Computed values

Task: estimate the PBE+D3 result for a neutral chlorine monovacancy (VCl) (site 2 of 3) in Mg2Cl3Br in P3m1 (cell size N_atoms = 24) (remark: doubtful).
Answer: total spin moment per cell 0.125 μ_B and maximum local spin moment 0.044 μ_B

Q: What does SCAN give for oxygen at the fluorine position (OF) in Li3FeF6 in P-31m (5.56% O substitution)?
A: The total spin moment per cell is 14 μ_B and the maximum local spin moment is 4.244 μ_B.

Q: What does PBE+D3(BJ) give for Cl substituting for S (site 4 of 5) in Hf2ZrS5Se in P3m1 (1 in 20) (remark: doubtful)?
A: The total spin moment per cell is 0.083 μ_B and the maximum local spin moment is 0.013 μ_B.

Task: estimate the DFT-r2SCAN result for a neutral indium monovacancy (VIn) (site 1 of 3) in In3GaAl2Sb6 in P3m1 (cell size N_atoms = 36) (remark: doubtful: the moment doesn't fit the electron count, so bands are partly filled on this k-mesh).
Answer: total spin moment per cell 0.556 μ_B and maximum local spin moment 0.062 μ_B

Q: What does SCAN give for a neutral germanium monovacancy (VGe) (site 7 of 8) in Ge2Si in P3m1 (cell size N_atoms = 48) (remark: doubtful)?
A: The total spin moment per cell is 0.222 μ_B and the maximum local spin moment is 0.079 μ_B.

Task: estimate the DFT-r2SCAN result for Cl substituting for O (site 5 of 5) in Ag2Nb4O11 in R3c (1 in 22).
Answer: total spin moment per cell 1.002 μ_B and maximum local spin moment 0.214 μ_B

Task: estimate the DFT (LDA) result for a neutral nitrogen monovacancy (VN) (site 3 of 6) in GaAl5N6 in Cm (cell size N_atoms = 36) (remark: doubtful: the moment doesn't fit the electron count, so bands are partly filled on this k-mesh).
Answer: total spin moment per cell 0.760 μ_B and maximum local spin moment 0.038 μ_B

Q: What does DFT (LDA) give for arsenic at the tellurium position (AsTe) in K4SnTe4 in P-43m (12.5% As substitution)?
A: The total spin moment per cell is 1 μ_B and the maximum local spin moment is 0.795 μ_B.